compound, system, method, remark, ¹³⁹La isotropic hyperfine coupling constant [MHz], b(¹³⁹La) (A∥ = a_iso + 2b) [MHz]
hexagonal La2O3, "Zn-for-La substitution (Zn_La), charge 0, spin 1/2, about Cs symmetry, nucleus: La with 7 O at 2.34 to 2.80 Å, 2.8 Å from the atom with the most spin, mean of 2 alike", DFT-HSE06, "a lower, rearranged state exists; the isotropic part lacks core polarization", -10.8, -1.03